[PBE+D3(BJ)] HfZrSe2Te2 in C2/m, No. 12, two-dimensional crystal, 2 layers thick: workfunction = 4.93 eV
[DFT-r2SCAN] CrW3C2N2 in Fmm2, No. 42, neutral Cr_{W} (next to 4 C and 2 N), -2.4% biaxial strain in the (001) plane of the ordered structure, 24-atom supercell, referenced to the pure elements (remark: doubtful: it includes the strain energy of another functional's geometry): defect formation enthalpy ΔHf = -0.03 eV
[DFT (LDA)] HfZrTi2O8 in Cmm2, N substituting for O (site 2 of 4), 1 in 16: M_tot per cell = 1 Bohr magnetons, max. atomic spin moment ms = 0.382 Bohr magnetons
[DFT-PBEsol] Ge2SiC in Pmn21, No. 31: DOS within ~0.4 eV of EF = 0.247 states/eV per atom
[PET-OMAD-S (machine-learned potential)] Sc2AlN3 in I4/mmm, No. 139: volume = 10.3 Å³/atom
[DFT-PBEsol] Mg4ZnO5, slab cut parallel to the (100) plane, approx. thickness: 13 Å, orientation: {211} (parent cubic basis), substitution: Ca for outermost Mg: nearest-neighbor distance averaged over all atoms = 2.051 angstrom, thickness d from the bottommost to the topmost atom = 12.24 angstrom, distance from a substituted site to the nearest host atom in the film = 2.084 angstrom
[DFT-HSE06] Li3PS4 in Fmm2, No. 42, Si_{P}, 1 in every 4, with -0.75% equibiaxial strain parallel to (110) in the ordered crystal's frame (remark: doubtful): M_tot per cell = 0.002 Bohr magnetons, max. atomic spin moment ms = 0.009 Bohr magnetons
[DFT-PBE] NiAs-type CrSb (11-20) in P63/mmc, No. 194, 8.0 Å slab: total magnetic moment per atom = 1.51 μB/atom
[r2SCAN+D4] Al2NP in P3m1, (11-20) surface, 8.7 Å film (remark: doubtful: it includes the strain energy of another functional's geometry): γ_surf = 0.53 J m-2
[DFT-HSE06] 4H-SnSe2 in P63mc, No. 186, two-dimensional crystal, 2 layers thick: conduction band minimum below the vacuum level = 5.19 eV [experimental value: SnSe2 (P-3m1): electron affinity = 5.18 eV (n-type)]
[rSCAN] NaBiF4 (11-20) in R-3m, No. 166, 8.0 Å slab: ionization potential = 6.70 eV
[DFT-PBE] CdGa2 in P-3m1, No. 164, Zn_{Ga}, 1/18 substitution (remark: doubtful): substitutional energy = 0.12 eV
[PBE+D3(BJ)] Al2Cu in Pmmm, (110) surface, 8.7 Å film: DOS within ~0.2 eV of EF = 0.412 states/eV per atom
[DFT (LDA)] BiSbS3 in Cm, No. 8, two-dimensional crystal, 2 layers thick (remark: doubtful): ionization potential = 6.29 eV
[DFT-PBE] IrCoGeSi (001) in P21, No. 4, 14.3 Å slab: theoretical E_gap = 0.00 eV
[PW91] hcp Tc (0001), 17.6 Å slab: DOS within ~0.2 eV of EF = 0.855 states/eV per atom